First-principles data

We ran RPBE//rev-vdW-DF2 on the surface reaction between Zn(C2H5)2F* and MoO2F* giving MoO2(C2H5)F* and Zn(C2H5)F* on molybdenum (110) (remark: a bond is so stretched that an adsorbate may be little more than its pieces; the barrier may be far too high, as the path may not begin at the reactant's lowest pose; only an estimate, as no saddle converged) and found that its activation barrier from the separately adsorbed reactants is 0.99 eV.

We ran RPBE on C2H6/C54-TiSi2(001), clean surface (molecular adsorption, coverage 0.64 nm⁻²) (remark: not checked against measurements; the thin slab distorts; the surface is metastable, as it has a lower form) and found that its adsorption energy (negative if bound) is -0.02 eV.

When interstitial K in ZrO2 [P42/nmc] is calculated with DD-RSH-CAM (remark: this charge state isn't settled), the distance from the K atom to its nearest neighbour, O (charge -1) is 2.35 Å.

When 5L-MoSe2 in the AbA/CaC/AbA/CaC/AbA configuration (stacking listed bottom to top, anions in uppercase) is calculated with r2SCAN+rVV10 (remark: not checked against measurements), the calculated band gap is 1.10 eV.

When HfO2:Ca (Pca2₁, 3.12% cation-site substitution, 1.56% of O sites vacant for charge balance) ((001) film, ε_xx = ε_yy = -3%, single SQS cell (Hf31CaO63)) is calculated with r2SCAN+rVV10, the mean Bader charge of Ca is 1.57 e, the mean Bader charge of Hf is 2.72 e and the mean Bader charge of O is -1.36 e.

When N incorporated on the O sublattice paired with an O-site vacancy in cubic Sc2O3 [Ia-3, no. 206] (charge +1, atom: N with 4 Sc at 1.99 to 2.29 Å, part of the defect) is calculated with HSE06 ΔSCF on r2SCAN geometries (remark: such values missed their lab check), the core-level N 1s binding-energy shift (relative to N on O's site at charge -1) is 0.85 eV.

When the gas-phase reaction CoCp2 + Si(OH)4 → Co(OSi(OH)3)Cp + CpH (second reactant: a molecular model of a silanol, in a model with no Si-H; surface modeled: silica) is calculated with PW6B95-D3(BJ)//ωB97X-D3(BJ) (remark: not checked against measurements; the saddle lies below the separated products), the activation enthalpy at 298 K (from separated reactants, quartet path) is 61.9 kJ/mol.

We ran ωB97M-V//ωB97X-D3(BJ) on gaseous SnCl3(NCO) (name: trichloro(isocyanato)tin) (remark: not checked against measurements) and found that its vertical ionization energy is 11.48 eV, its adiabatic ionization energy is 10.81 eV, its vertical electron affinity is 1.12 eV, its adiabatic electron affinity is 2.52 eV and its anion vertical detachment energy is 3.88 eV.

We ran r2SCAN on an O atom (bonded to 2 In, 1 Ga and 1 Zn; 3.48 Å from the defect) at an O vacancy holding one H (charge +1; as H on metal; the missing O was bonded to 2 Ga and 1 Zn; nearest metals Ga at 1.8 Å, Ga at 2.0 Å, Zn at 2.7 Å, Zn at 2.9 Å and Zn at 3.2 Å) in amorphous InGaZnO4 (cooled at 3 K/ps) (remark: such values missed their lab check; a learned potential made the glass; the sign means little, as η is near 1) and found that its quadrupole coupling C_Q of ¹⁷O is 2.14 MHz and its field-gradient asymmetry η is 1.

We ran PBE0-D3(BJ)//ωB97X-D3(BJ) on the gas-phase dissociative electron attachment e⁻ + Ge(allyl)Cl3 → GeCl3 + allyl⁻ (remark: not checked against measurements) and found that its thermochemical threshold energy at 0 K is 2.14 eV.

When an H on metal at interstitial H (charge -1) in a-In–Ga–Zn–O with cation ratio In:Ga:Zn = 2:2:1 is calculated with HSE06 on r2SCAN geometries (remark: such values missed their lab check, which had only other elements; a learned potential made the glass; some sites aren't minima in HSE06; some sites include a lasting rearrangement of the glass; most sites probably have a lower form), the size of the quadrupole coupling C_Q of ²H (mean over 32 sites) is 0.057 MHz, the size of the quadrupole coupling C_Q of ²H (lowest of 32 sites) is 0.015 MHz, the size of the quadrupole coupling C_Q of ²H (highest of 32 sites) is 0.088 MHz, the scatter (1σ) of the size of the quadrupole coupling C_Q of ²H (over 32 sites) is 0.017 MHz, the size of the quadrupole coupling C_Q of ²H (mean over the 4 sites where it's bonded to 1 Ga) is 0.076 MHz and the size of the quadrupole coupling C_Q of ²H (mean over the 3 sites where it's bonded to 1 Ga and 1 Zn) is 0.059 MHz.

When As incorporated on the Al sublattice in α-Al2O3 [R-3c, no. 167] (charge state +2, free-carrier scattering neglected, defect concentration 1 × 10²⁰ cm⁻³, directionally averaged) is calculated with r2SCAN + T-matrix and Boltzmann transport (remark: this method missed its lab check on dopants that give free carriers; the defect's scattering is probably a little low), the reduction of the lattice thermal conductivity at 300 K is 17 % and the added thermal resistivity at 300 K is 5.3 m K/kW.

When a Cl atom (in Cl3H2HfO3Si; bonded to Hf; one of 3 alike) of the adsorbed product of the step Si-O-H* + HfCl4 → Si-O-HfCl3* + HCl (earlier: SiCl4 binds at O-H and loses Cl as HCl, then H2O replaces the grafted group's Cl with OH, releasing HCl (three times)) on α-cristobalite SiO2(101) slab with single (Q3) silanols at a coverage of 4.9 nm⁻² (adsorption density 0.61 nm⁻²) is calculated with PBEsol ΔSCF on r2SCAN+rVV10 geometries (remark: its lab check passed, but had no case like this; the product may have lower forms), the core-level Cl 2p3/2 binding energy (from the vacuum level of the adsorbate-free surface, calibrated to one measured line) is 204.55 eV.

We ran r2SCAN ΔSCF on Y incorporated on the Ti sublattice in rutile (TiO2) (charge -1, atom: Ti with 6 O at 1.89 to 2.00 Å, 3.0 Å from the defect) (remark: such values missed their lab check, which had only other elements) and found that its core-level Ti 2p binding-energy shift (relative to the perfect crystal) is -0.26 eV, its initial-state part of the Ti 2p shift (relative to the perfect crystal) is -0.32 eV and its final-state (screening) part of the Ti 2p shift (relative to the perfect crystal) is 0.06 eV.

We ran LAK with a full core hole on r2SCAN geometries on an O atom (neighbours Zn at 1.92 Å (which has 4 O), Zn at 1.97 Å (6 O), In at 2.12 Å (5 O), Ga at 2.17 Å (6 O); 2.95 Å from the defect) at an O vacancy (charge 0; the missing O was bonded to 1 In, 1 Ga and 2 Zn; nearest metals Zn at 1.8 Å, Ga at 2.1 Å, In at 2.5 Å, Zn at 2.6 Å and Zn at 2.9 Å) in a-In–Ga–Zn–O with cation ratio In:Ga:Zn = 1:1:2 (remark: such values missed their lab check; a learned potential made the glass) and found that its shift of the onset of the O K-edge absorption (relative to the same atom without the defect) is -0.78 eV and its shift of the centroid of the O K-edge absorption (relative to the same atom without the defect) is 0.03 eV.

When the initial uptake of MoOCl4 after the inhibitor acetylacetone (enol) (100 Pa; a layer with a one-molecule gap in each cell wherever it stays) on clean Mo(110) surface versus an a-SiO2 surface with 4.1 OH groups per nm² (precursor supplied at 10 Pa) is calculated with transition-state theory on optB88-vdW//r2SCAN+rVV10 (no better than guessing on published processes) (remark: r2SCAN+rVV10 missed its lab check on sticking probabilities; first steps on ideal surfaces, not a film's selectivity; one patch of a glass that a learned potential made; the slab has a lower form; this approach missed its lab check on selectivity; uptake on Mo(110) may be too high), the log10 of the uptake rate on Mo(110) over that on SiO2 (250 °C) is 1.1, the log10 of the uptake rate on Mo(110) over that on SiO2 (400 °C) is 1.9 and the log10 of the uptake rate on Mo(110) over that on SiO2 (550 °C) is 2.4.

When a substitutional As atom paired with interstitial C in diamond cubic Si (charge 0, spin 1/2, about Cs symmetry, nucleus: C with 2 Si at 1.85 to 1.86 Å and 1 As at 1.90 Å, part of the defect and with the most spin) is calculated with PBEsol on HSE06 geometries (remark: sensitive to the k-mesh), the isotropic ¹³C hyperfine coupling a is 34.8 MHz, the axial ¹³C hyperfine coupling b (A∥ = a + 2b) is 31.9 MHz and the net spin on the atom (in its Voronoi cell) is 0.367 electrons.

We ran r2SCAN+rVV10 on atomic F adsorbed on Ir(111), with a quarter layer of O in fcc hollows (2×2) (0.98/nm² coverage) and found that its deformation energy of the surface is 0.04 eV, its interaction energy of the deformed adsorbate and surface is -3.68 eV, its nonlocal dispersion term of the adsorption energy is -0.10 eV, its zero-point energy change on adsorption is 0.05 eV and its highest harmonic wavenumber of the adsorbate is 531 cm-1.

When Hdmpd adsorbed on Ru(10-15) (Hdmpd: 2,4-dimethyl-1,3-pentadiene) is calculated with rev-vdW-DF2 (remark: this method missed its lab check), the adsorption energy (negative if bound) is -3.23 eV and the formation energy (against CH4(g) and H2(g)) is 3.17 eV.

We ran PBE0-D3(BJ)//ωB97X-D3(BJ) on the loss of I⁻ from CHCl2I on gas-phase electron attachment to leave neutral CHCl2 (remark: not checked against measurements) and found that its thermochemical threshold energy at 0 K is -1.17 eV.

When an ordered monolayer of the thiol C11H24S (R-SH → RS* + ½ H2, R = undecyl) on bare (110)-oriented tungsten surface (coverage 4.72 molecules nm⁻², 1 per surface cell) is calculated with BEEF-vdW on rev-vdW-DF2 geometries (remark: not checked against measurements), the reaction energy per molecule (from the uncoated surface and the gas, negative if favourable) is -2.73 eV and the work function of the uncoated surface is 5.07 eV.

When the gas-phase reaction GeMe3(NEt2) → GeMe3(NHEt) + C2H4 is calculated with PBE0-D3(BJ) (remark: not checked against measurements), the reaction enthalpy at 298 K is 85.5 kJ/mol and the reaction entropy at 298 K and 1 bar is 171 J/(mol K).

When the formation of the GeBr⁺/F⁻ ion pair in electron collisions with free GeFBr molecules is calculated with CCSD(T)//ωB97X-D3(BJ) (remark: not checked against measurements), the thermochemical threshold energy at 0 K is 9.34 eV.

We ran r2SCAN on an O atom (bonded to 3 Ga; 3.52 Å from the defect) at interstitial H (charge +1; as a hydroxyl; nearest metals Ga at 2.4 Å, Ga at 2.5 Å, Ga at 2.7 Å, Ga at 3.1 Å and Ga at 3.3 Å) in amorphous Ga2O3 (remark: not checked against measurements; a learned potential made the glass; includes a lasting rearrangement of the glass; without the cell's charged background, about 0.2 eV higher per unit of positive charge; with the core hole its sign may differ) and found that its initial-state O 1s binding-energy shift (relative to its element's mean in the defect-free film) is -0.63 eV and its initial-state O 1s binding-energy shift (relative to the same atom without the defect) is -0.04 eV.